Computed values

Calculations on V2Nb5 (space group C2/m) with PBEsol yield a shortest distance between two atoms of 2.614 Å.
With r²SCAN, we obtain for SnGeSiN4 (space group P21/m) a shortest distance between two atoms of 1.723 Å.
With PBE, we obtain for monoclinic zinc tungsten oxide a shortest distance between two atoms of 1.803 Å.
With PBEsol, we obtain for a (001)-oriented KO4Br surface (space group I41/a) (6.5 Å thick film) (remark: doubtful) a shortest distance between two atoms of 1.650 Å.